Simulation summary

Q: What does r2SCAN give for W10AgAu (space group C2/m)?
A: The N(E) within ~0.4 eV of E_F is 0.616 states/eV per atom, the G_VRH is 84.78 GPa, the VRH-averaged elastic modulus E is 231.0 GPa, the Hill-averaged Poisson ratio is 0.362, the longitudinal acoustic velocity (polycrystalline average) is 4.622 km s⁻¹ and the polycrystalline transverse sound velocity is 2.147 km s⁻¹.

Q: What does rVV10 give for TeO2F2 (space group P4/mmm)?
A: The N(E) within ~0.4 eV of E_F is 0.096 states/eV per atom and the maximum phonon frequency at Γ (simulation cell) is 862.4 cm⁻¹.

Q: What does r2SCAN+SOC give for tetragonal Al1 Cu1 Pt2 (space group P4/mbm, tetragonal) (lattice parameters set to Pt2PdAl values)?
A: The N(E) within ~0.4 eV of E_F is 0.387 states/eV per atom.

Task: estimate the r2SCAN+SOC result for orthorhombic Ir1 Ti1 (space group Cmmm, orthorhombic).
Answer: N(E) within ~0.4 eV of E_F 0.655 states/eV per atom

Task: estimate the LDA result for IrAgSn4 (space group P4/mmm).
Answer: N(E) within ~0.4 eV of E_F 0.449 states/eV per atom

Q: What does PBEsol give for orthorhombic Al2 Ga1 Ge1 La2 (space group Amm2, orthorhombic)?
A: The N(E) within ~0.4 eV of E_F is 0.520 states/eV per atom.

Q: What does PBEsol+SOC give for monoclinic Ag1 Pd4 (space group C2/m, monoclinic)?
A: The N(E) within ~0.4 eV of E_F is 1.458 states/eV per atom.

Q: What does r2SCAN+D3(BJ)-ATM+SOC give for monoclinic As1 In4 N1 Sb2 (space group Pm, monoclinic)?
A: The N(E) within ~0.4 eV of E_F is 0.105 states/eV per atom and the ΔE_mix vs. Pmm2 In4NSb3 and Pmm2 In4NAs3 is 0.383 meV/atom.

Q: What does r2SCAN give for Ti3Ni2In (space group P4/mmm)?
A: The N(E) within ~0.4 eV of E_F is 1.045 states/eV per atom and the maximum phonon frequency at Γ (simulation cell) is 306.5 cm⁻¹.

Q: What does r2SCAN give for In6BiSbTe4 (space group C2/m)?
A: The N(E) within ~0.4 eV of E_F is 0.319 states/eV per atom and the maximum phonon frequency at Γ (simulation cell) is 123.7 cm⁻¹.

Task: estimate the r2SCAN result for Ti6Rh2MnCo3 (space group I4mm).
Answer: N(E) within ~0.4 eV of E_F 0.645 states/eV per atom, spin polarization around the Fermi energy 44.44 % and maximum atom-resolved spin moment 1.461 Bohr magnetons

Q: What does HSE03 give for monoclinic As1 Ga1 In3 N1 P2 (space group Pm, monoclinic)?
A: The N(E) within ~0.4 eV of E_F is 0.025 states/eV per atom and the ΔE_mix vs. Pmm2 In4NP2As and Pmm2 Ga4NP2As is 0.756 meV/atom.